{"formula": "alpha-Al2O3", "sg": "R-3c, rhombohedral", "case": "Mg substituting for Al, charge +1, spin 1, about C1 symmetry, nucleus: Al with 6 O at 1.83 to 1.99 Å, 6.6 Å from the atom with the most spin", "xc": "PBEsol on HSE06 geometries", "quadrupole coupling eQVzz/h of ²⁷Al [MHz]": -2.93, "net spin on the atom (in its Voronoi cell) [electrons]": -0.004}
{"formula": "wurtzite AlN", "sg": "P63mc", "case": "Ga on Al's site next to Li on Al's site, charge +1, spin 3/2, about Cs symmetry, nucleus: Al with 4 N at 1.87 to 1.90 Å, 1.9 Å from the atom with the most spin, mean of 2 alike", "xc": "PBEsol on HSE06 geometries", "quadrupole coupling eQVzz/h of ²⁷Al [MHz]": 3.00, "net spin on the atom (in its Voronoi cell) [electrons]": 0.001}